Simulation summary

ZrHf2Pb2O8 [C2/m, #12] (P = 5 GPa) was studied in HSE06, where its onset of strong absorption (10 per μm) equals 5.052 eV, its reflectance at 589 nm equals 13.12 %, its refractive index at 589 nm equals 2.136, its extinction coefficient at 589 nm equals 0.000, its refractive index at 193 nm equals 2.778 and its extinction coefficient at 193 nm equals 0.864.
Within MN15-L, Cd3MgSeTe3 [P3m1, #156] is found to have an onset of strong absorption (10 per μm) of 2.792 eV, a reflectance at 589 nm of 23.91 %, a refractive index at 589 nm of 2.906, an extinction coefficient at 589 nm of 0.147, a refractive index at 193 nm of 1.754 and an extinction coefficient at 193 nm of 2.126.
Within DD-r2SCANH, RbFr3BrCl3 [Amm2, #38] (in the Fr3KBrCl3 lattice) is found to have an onset of strong absorption (10 per μm) of 8.107 eV, a reflectance at 589 nm of 4.542 %, a refractive index at 589 nm of 1.542, an extinction coefficient at 589 nm of 0.000, a refractive index at 193 nm of 1.695 and an extinction coefficient at 193 nm of 0.000.
Within B1WC, In3PAsSb [Pm, #6] (-2.4% uniaxial strain parallel to [100]) is found to have an onset of strong absorption (10 per μm) of 1.957 eV, a reflectance at 589 nm of 36.31 %, a refractive index at 589 nm of 3.921, a refractive index at 193 nm of 1.222 and an extinction coefficient at 193 nm of 2.508.
Cd2GeO4 [I4/mmm, #139] was studied in HSE06, where its onset of strong absorption (10 per μm) equals 3.864 eV, its reflectance at 589 nm equals 12.38 %, its refractive index at 589 nm equals 2.086, its extinction coefficient at 589 nm equals 0.000, its refractive index at 193 nm equals 2.050 and its extinction coefficient at 193 nm equals 0.565.
CoNaRb2H6 [P-3m1, #164] (shear strain of +1.2% between the [0001] and [1-100] directions) was studied in HSE06, where its onset of strong absorption (10 per μm) equals 5.062 eV, its reflectance at 589 nm equals 6.523 %, its refractive index at 589 nm equals 1.686, its extinction coefficient at 589 nm equals 0.000, its refractive index at 193 nm equals 1.557 and its extinction coefficient at 193 nm equals 0.693.
Within M06-SX, pyrite-type TiO2 is found to have an onset of strong absorption (10 per μm) of 4.171 eV, a reflectance at 589 nm of 21.08 %, a refractive index at 589 nm of 2.697, an extinction coefficient at 589 nm of 0.000, a refractive index at 193 nm of 1.772 and an extinction coefficient at 193 nm of 1.604. As measured, TiO2 (anatase, I41/amd) has a refractive index of 2.55 (in air).
Within mBJ, Mg3BN3 [P4/mmm] (+2% biaxial strain in the (001) plane) is found to have an onset of strong absorption (10 per μm) of 4.391 eV, a reflectance at 589 nm of 11.76 %, a refractive index at 589 nm of 2.043, an extinction coefficient at 589 nm of 0.030, a refractive index at 193 nm of 2.321 and an extinction coefficient at 193 nm of 0.569.
Within HSE06, CaSiN2 [P4/nmm, #129] is found to have an onset of strong absorption (10 per μm) of 4.562 eV, a reflectance at 589 nm of 14.18 %, a refractive index at 589 nm of 2.207, an extinction coefficient at 589 nm of 0.043, a refractive index at 193 nm of 2.585 and an extinction coefficient at 193 nm of 0.617.
Mg2PN3 [Cmc21] (-0.75% uniaxial strain along [001]) was studied in RS-DDH, where its onset of strong absorption (10 per μm) equals 7.017 eV, its reflectance at 589 nm equals 9.853 %, its refractive index at 589 nm equals 1.915, its extinction coefficient at 589 nm equals 0.000, its refractive index at 193 nm equals 2.318 and its extinction coefficient at 193 nm equals 0.002.
Within HSE06+D3, HgBrI [Cmc2_1, #36] is found to have an onset of strong absorption (10 per μm) of 4.053 eV, a reflectance at 589 nm of 12.21 %, a refractive index at 589 nm of 2.074, an extinction coefficient at 589 nm of 0.000, a refractive index at 193 nm of 2.178 and an extinction coefficient at 193 nm of 2.296.
Within r2SCAN-L, Ca3In2O6 [I4/mmm] is found to have an onset of strong absorption (10 per μm) of 4.009 eV, a reflectance at 589 nm of 14.46 %, a refractive index at 589 nm of 2.227, an extinction coefficient at 589 nm of 0.017, a refractive index at 193 nm of 2.272 and an extinction coefficient at 193 nm of 1.240.
Cu2C2N2SeS [P3m1, #156] was studied in HSE06, where its onset of strong absorption (10 per μm) equals 4.173 eV, its reflectance at 589 nm equals 14.13 %, its refractive index at 589 nm equals 2.205, its extinction coefficient at 589 nm equals 0.000, its refractive index at 193 nm equals 1.559 and its extinction coefficient at 193 nm equals 1.201.
Within CAM-B3LYP, K2LiAgBr2Cl2 [Pmm2] is found to have an onset of strong absorption (10 per μm) of 8.063 eV, a reflectance at 589 nm of 5.541 %, a refractive index at 589 nm of 1.616, an extinction coefficient at 589 nm of 0.000, a refractive index at 193 nm of 1.776 and an extinction coefficient at 193 nm of 0.000.
In2Zn2As2SeS [Pm, #6] was studied in PBE0, where its onset of strong absorption (10 per μm) equals 3.186 eV, its reflectance at 589 nm equals 24.33 %, its refractive index at 589 nm equals 2.941, its extinction coefficient at 589 nm equals 0.117, its refractive index at 193 nm equals 2.436 and its extinction coefficient at 193 nm equals 2.541.
Within HSE06, Zn3BeTeS3 [R3m, #160] is found to have an onset of strong absorption (10 per μm) of 4.187 eV, a reflectance at 589 nm of 18.49 %, a refractive index at 589 nm of 2.509, an extinction coefficient at 589 nm of 0.000, a refractive index at 193 nm of 3.410 and an extinction coefficient at 193 nm of 1.901.
Within r²SCAN, SnSeO5 [C2/c, #15] (P = 1.5 GPa) is found to have an onset of strong absorption (10 per μm) of 4.178 eV, a reflectance at 589 nm of 9.940 %, a refractive index at 589 nm of 1.921, an extinction coefficient at 589 nm of 0.000, a refractive index at 193 nm of 2.054 and an extinction coefficient at 193 nm of 0.546.
CsClF6 [R-3] was studied in DD-r2SCANH, where its onset of strong absorption (10 per μm) equals 6.949 eV, its reflectance at 589 nm equals 5.837 %, its refractive index at 589 nm equals 1.637, its extinction coefficient at 589 nm equals 0.000, its refractive index at 193 nm equals 2.148 and its extinction coefficient at 193 nm equals 0.000.
Within GGA-PBEsol, BiZn2SbO6 [R-3, #148] is found to have an onset of strong absorption (10 per μm) of 2.953 eV, a reflectance at 589 nm of 18.74 %, a refractive index at 589 nm of 2.527, an extinction coefficient at 589 nm of 0.001, a refractive index at 193 nm of 1.729 and an extinction coefficient at 193 nm of 1.191.
Al2MgO4 spinel (+1.5% axial strain along [111] at fixed cross-section) was studied in r2SCAN-L (remark: doubtful: the k-mesh, or the interpolation on it, may be too coarse), where its onset of strong absorption (10 per μm) equals 6.189 eV.
Within r²SCAN, Cu2BiAlSe4 [I-42m] is found to have an onset of strong absorption (10 per μm) of 1.637 eV, a reflectance at 589 nm of 36.48 %, a refractive index at 589 nm of 3.717, an extinction coefficient at 589 nm of 1.075, a refractive index at 193 nm of 1.797 and an extinction coefficient at 193 nm of 1.581.
Within GW (G₀W₀@PBEsol), MoSe2 [P-6m2, #187] (P = 2 GPa) is found to have an onset of strong absorption (10 per μm) of 2.029 eV, a reflectance at 589 nm of 41.63 %, a refractive index at 589 nm of 4.556, an extinction coefficient at 589 nm of 0.593, a refractive index at 193 nm of 1.573 and an extinction coefficient at 193 nm of 2.428. Experimentally, MoSe2 (2H, P63/mmc) at ambient pressure has a refractive index of 3.26 (at 400 nm, Kramers-Kronig reflectivity).
Mn3MoO6 [R-3] was studied in optB88-vdW+U, where its onset of strong absorption (10 per μm) equals 1.327 eV, its reflectance at 589 nm equals 20.14 %, its refractive index at 589 nm equals 2.228, its extinction coefficient at 589 nm equals 0.860, its refractive index at 193 nm equals 2.283 and its extinction coefficient at 193 nm equals 1.157.
columbite-type SnO2 (-2.4% uniaxial strain parallel to [001]) was studied in GGA-PBEsol, where its onset of strong absorption (10 per μm) equals 3.484 eV, its reflectance at 589 nm equals 15.44 %, its refractive index at 589 nm equals 2.284, its extinction coefficient at 589 nm equals 0.140, its refractive index at 193 nm equals 2.207 and its extinction coefficient at 193 nm equals 0.711. Experiment gives unstrained SnO2 (rutile, P42/mnm) a refractive index of 2.006.